Calculated properties

formula; symmetry; functional; result
PdCu2Zn6; P-62m; DFT (r2SCAN); "N_4d(EF) of Pd in states/(eV·Pd atom) 0.26; N_3d(EF) of Cu in states/(eV·Cu atom) 0.084; N_3d(EF) of Zn in states/(eV·Zn atom) 0.007"
Ba13Sr2; P-1; DFT (r2SCAN); "N_5d(EF) of Ba in states/(eV·Ba atom) 0.86; N_4d(EF) of Sr in states/(eV·Sr atom) 0.66"
Sn6PtSb; C2/m; DFT (r2SCAN); "N_5d(EF) of Pt in states/(eV·Pt atom) 0.17; N_5s(EF) of Sn in states/(eV·Sn atom) 0.056; N_5p(EF) of Sn in states/(eV·Sn atom) 0.38; N_5s(EF) of Sb in states/(eV·Sb atom) 0.063; N_5p(EF) of Sb in states/(eV·Sb atom) 0.12"
Ca2MgNi3As4; P-4m2; DFT (r2SCAN); "N_3d(EF) of Ca in states/(eV·Ca atom) 0.13; N_3d(EF) of Ni in states/(eV·Ni atom) 0.58; N_4s(EF) of As in states/(eV·As atom) 0.022; N_4p(EF) of As in states/(eV·As atom) 0.30"
AgAl4Te7; Pmn21; r2SCAN+rVV10; "N_4d(EF) of Ag in states/(eV·Ag atom) 0.033; N_3p(EF) of Al in states/(eV·Al atom) 0.009; N_5s(EF) of Te in states/(eV·Te atom) 0.002; N_5p(EF) of Te in states/(eV·Te atom) 0.13"
Cu2AgNaSe2; P-3m1; DFT (r2SCAN); "N_4d(EF) of Ag in states/(eV·Ag atom) 0.001; N_3d(EF) of Cu in states/(eV·Cu atom) 0.009; N_4p(EF) of Se in states/(eV·Se atom) 0.011"
Sn3La8Sb3; C2; r2SCAN+rVV10; "N_5d(EF) of La in states/(eV·La atom) 1.35; N_4f(EF) of La in states/(eV·La atom) 0.11; N_5s(EF) of Sn in states/(eV·Sn atom) 0.010; N_5p(EF) of Sn in states/(eV·Sn atom) 0.18; N_5s(EF) of Sb in states/(eV·Sb atom) 0.011; N_5p(EF) of Sb in states/(eV·Sb atom) 0.11"
InAg2Ba3; Cmmm; DFT (r2SCAN); "N_5d(EF) of Ba in states/(eV·Ba atom) 0.67; N_4d(EF) of Ag in states/(eV·Ag atom) 0.022; N_5s(EF) of In in states/(eV·In atom) 0.037; N_5p(EF) of In in states/(eV·In atom) 0.81"
AlPd6La; P4/mmm; DFT (r2SCAN); "N_5d(EF) of La in states/(eV·La atom) 0.33; N_4f(EF) of La in states/(eV·La atom) 0.022; N_4d(EF) of Pd in states/(eV·Pd atom) 0.34; N_3p(EF) of Al in states/(eV·Al atom) 0.12"
ZnPdNiLa; R3m; DFT (r2SCAN); "N_5d(EF) of La in states/(eV·La atom) 0.60; N_4f(EF) of La in states/(eV·La atom) 0.066; N_3d(EF) of Ni in states/(eV·Ni atom) 0.44; N_4d(EF) of Pd in states/(eV·Pd atom) 0.15; N_3d(EF) of Zn in states/(eV·Zn atom) 0.015"
ZnIr2Sc3; Cmmm; DFT (r2SCAN); "N_3d(EF) of Sc in states/(eV·Sc atom) 0.55; N_5d(EF) of Ir in states/(eV·Ir atom) 0.19; N_3d(EF) of Zn in states/(eV·Zn atom) 0.023"
CrMn2Fe; P4/mmm; DFT (r2SCAN); "N_3d(EF) of Cr in states/(eV·Cr atom) 0.24; N_3d(EF) of Mn in states/(eV·Mn atom) 0.19; N_3d(EF) of Fe in states/(eV·Fe atom) 0.93"
Ga4AgCa5; P4/mmm; DFT (r2SCAN); "N_3d(EF) of Ca in states/(eV·Ca atom) 0.34; N_4d(EF) of Ag in states/(eV·Ag atom) 0.027; N_4s(EF) of Ga in states/(eV·Ga atom) 0.039; N_4p(EF) of Ga in states/(eV·Ga atom) 0.50"
RhNiB; C2/m; DFT (r2SCAN); "N_3d(EF) of Ni in states/(eV·Ni atom) 0.70; N_4d(EF) of Rh in states/(eV·Rh atom) 0.78; N_2p(EF) of B in states/(eV·B atom) 0.14"
Fe3Zn2MgO8; R-3m; r2SCAN+U; "N_3d(EF) of Zn in states/(eV·Zn atom) 0.073; N_3d(EF) of Fe in states/(eV·Fe atom) 0.37; N_2p(EF) of O in states/(eV·O atom) 0.57"
Rh7Ni2Sr3; R-3m; DFT (r2SCAN); "N_4d(EF) of Sr in states/(eV·Sr atom) 0.17; N_3d(EF) of Ni in states/(eV·Ni atom) 1.05; N_4d(EF) of Rh in states/(eV·Rh atom) 0.96"
GaZn3Ag2; P-1; DFT (r2SCAN); "N_4d(EF) of Ag in states/(eV·Ag atom) 0.037; N_3d(EF) of Zn in states/(eV·Zn atom) 0.005; N_4s(EF) of Ga in states/(eV·Ga atom) 0.071; N_4p(EF) of Ga in states/(eV·Ga atom) 0.33"
AlAu3V; P-1; DFT (r2SCAN); "N_3d(EF) of V in states/(eV·V atom) 0.98; N_5d(EF) of Au in states/(eV·Au atom) 0.080; N_3p(EF) of Al in states/(eV·Al atom) 0.23"
LaY2InC; P4/mmm; DFT (r2SCAN); "N_5d(EF) of La in states/(eV·La atom) 0.18; N_4f(EF) of La in states/(eV·La atom) 0.018; N_4d(EF) of Y in states/(eV·Y atom) 0.23; N_5s(EF) of In in states/(eV·In atom) 0.002; N_5p(EF) of In in states/(eV·In atom) 0.20; N_2p(EF) of C in states/(eV·C atom) 0.13"
Pd6Si2B; P-62m; DFT (r2SCAN); "N_4d(EF) of Pd in states/(eV·Pd atom) 0.22; N_3p(EF) of Si in states/(eV·Si atom) 0.36; N_2p(EF) of B in states/(eV·B atom) 0.32"
HgAgLa; P-6m2; DFT (r2SCAN); "N_5d(EF) of La in states/(eV·La atom) 0.80; N_4f(EF) of La in states/(eV·La atom) 0.12; N_4d(EF) of Ag in states/(eV·Ag atom) 0.031; N_5d(EF) of Hg in states/(eV·Hg atom) 0.014"
Au3Mn; I4/mmm; DFT (r2SCAN); "N_3d(EF) of Mn in states/(eV·Mn atom) 0.21; N_5d(EF) of Au in states/(eV·Au atom) 0.065"
Sr2PtCu3Sn4; P-4m2; DFT (r2SCAN); "N_4d(EF) of Sr in states/(eV·Sr atom) 0.41; N_5d(EF) of Pt in states/(eV·Pt atom) 0.35; N_3d(EF) of Cu in states/(eV·Cu atom) 0.11; N_5s(EF) of Sn in states/(eV·Sn atom) 0.068; N_5p(EF) of Sn in states/(eV·Sn atom) 0.47"
PdBa4SI2; P2/m; r2SCAN+rVV10; "N_5d(EF) of Ba in states/(eV·Ba atom) 0.79; N_4d(EF) of Pd in states/(eV·Pd atom) 0.087; N_3p(EF) of S in states/(eV·S atom) 0.060; N_5p(EF) of I in states/(eV·I atom) 0.041"
Au3LaSb2; P-1; DFT (r2SCAN); "N_5d(EF) of La in states/(eV·La atom) 0.20; N_4f(EF) of La in states/(eV·La atom) 0.054; N_5d(EF) of Au in states/(eV·Au atom) 0.030; N_5s(EF) of Sb in states/(eV·Sb atom) 0.027; N_5p(EF) of Sb in states/(eV·Sb atom) 0.14"
Ni6SrGe4; P-6m2; DFT (r2SCAN); "N_4d(EF) of Sr in states/(eV·Sr atom) 0.42; N_3d(EF) of Ni in states/(eV·Ni atom) 0.53; N_4s(EF) of Ge in states/(eV·Ge atom) 0.032; N_4p(EF) of Ge in states/(eV·Ge atom) 0.32"
Ta2Lu2O7; Fd-3m; DFT (r2SCAN); "N_5d(EF) of Lu in states/(eV·Lu atom) 0.015; N_4f(EF) of Lu in states/(eV·Lu atom) 0.00; N_5d(EF) of Ta in states/(eV·Ta atom) 0.42; N_2p(EF) of O in states/(eV·O atom) 0.010"
CdMgEuAs2; P3m1; DFT (r2SCAN); "N_5d(EF) of Eu in states/(eV·Eu atom) 0.017; N_4f(EF) of Eu in states/(eV·Eu atom) 0.072; N_4d(EF) of Cd in states/(eV·Cd atom) 0.00; N_4s(EF) of As in states/(eV·As atom) 0.001; N_4p(EF) of As in states/(eV·As atom) 0.008"
FeV12Ge3; Pmmm; DFT (r2SCAN); "N_3d(EF) of V in states/(eV·V atom) 1.11; N_3d(EF) of Fe in states/(eV·Fe atom) 0.64; N_4s(EF) of Ge in states/(eV·Ge atom) 0.016; N_4p(EF) of Ge in states/(eV·Ge atom) 0.14"
IrNi2; I4/mmm; DFT (r2SCAN); "N_3d(EF) of Ni in states/(eV·Ni atom) 0.95; N_5d(EF) of Ir in states/(eV·Ir atom) 0.91"
InPd5Se2; I4/mmm; r2SCAN+rVV10; "N_4d(EF) of Pd in states/(eV·Pd atom) 0.38; N_5s(EF) of In in states/(eV·In atom) 0.063; N_5p(EF) of In in states/(eV·In atom) 0.091; N_4p(EF) of Se in states/(eV·Se atom) 0.67"
IrDyGe; Pnma; DFT (r2SCAN); "N_5d(EF) of Dy in states/(eV·Dy atom) 0.34; N_5d(EF) of Ir in states/(eV·Ir atom) 0.31; N_4s(EF) of Ge in states/(eV·Ge atom) 0.027; N_4p(EF) of Ge in states/(eV·Ge atom) 0.21"